Simulation summary

GaN₂SZr₄ [P6̄m2] by r2SCAN+SOC → density of states N(E) averaged over approximately EF ± 0.4 eV 0.389 states/eV per atom
CGaTi₂ MAX phase [P6₃/mmc], Ga-site Fe, 1 of 8 replaced by r²SCAN → density of states N(E) averaged over approximately EF ± 0.4 eV 0.445 states/eV per atom, spin polarisation near the Fermi level -0.07 %, maximum site-projected spin moment 2.849 μB
BaSi₆ [Cmcm], neutral interstitial B atom, cell size N_atoms = 28 by HSE → density of states N(E) averaged over approximately EF ± 0.4 eV 0.260 states/eV per atom
NiPTa [Pnma] by r2SCAN+rVV10 → density of states N(E) averaged over approximately EF ± 0.4 eV 0.302 states/eV per atom
RhMn3Te8 [R-3m] by rVV10 → density of states N(E) averaged over approximately EF ± 0.4 eV 0.536 states/eV per atom, spin polarisation near the Fermi level 4.74 %, arithmetic mean of the Voigt and Reuss shear moduli 12.08 GPa, Young's modulus E in the Hill approximation 32.28 GPa, elastic stiffness coefficient c11 61.48 GPa, elastic stiffness coefficient c12 21.48 GPa
CaP₄TiY₂ [P2/m] by GAM → density of states N(E) averaged over approximately EF ± 0.4 eV 0.226 states/eV per atom
AgCu4Zn8 [C2/m], neutral H interstitial, 26-atom cell by r2SCAN+D4 → density of states N(E) averaged over approximately EF ± 0.4 eV 0.169 states/eV per atom
MoNbW₆ [Pmmm] by r2SCAN+SOC → density of states N(E) averaged over approximately EF ± 0.4 eV 0.394 states/eV per atom
Ag₅AuZn₆ [Cmmm] by vdW-DF2 → density of states N(E) averaged over approximately EF ± 0.4 eV 0.245 states/eV per atom
phi-AgIn₂ [I4/mcm], In-site Al, 1 of 16 replaced by r²SCAN (remark: doubtful) → density of states N(E) averaged over approximately EF ± 0.4 eV 0.344 states/eV per atom
Pt₃Se₈Sn [P3̄m1], neutral Pt on the Se site (site 1 of 4), cell size N_atoms = 36 by r2SCAN+D3(BJ) → density of states N(E) averaged over approximately EF ± 0.4 eV 0.107 states/eV per atom
As₄BGa₂In [R3m], In-site Zn, 1 of 4 replaced by HSE12s → density of states N(E) averaged over approximately EF ± 0.4 eV 0.086 states/eV per atom